rev-vdW-DF2 gives a nanosheet of 3R-NbS2 (N = 4 layers) (remark: doubtful: differences from other cells or methods may come from unequal k-meshes, smearings or other settings) a cleavage energy of 0.43 J/m^2. rev-vdW-DF2 predicts that a nanosheet of monoclinic SnGeSe2 (P2_1/m) (N = 2 layers) has a cleavage energy of 0.48 J/m^2.